Calculated properties

Task: estimate the r²SCAN+rVV10 result for monoclinic GeHf₂O₈Sn [P2, #3] (remark: doubtful: it includes the strain energy of another functional's geometry).
Answer: enthalpy of mixing ΔH_mix from the P2 end members SnGe₃O₈ and SnHf₃O₈ 17.05 meV atom⁻¹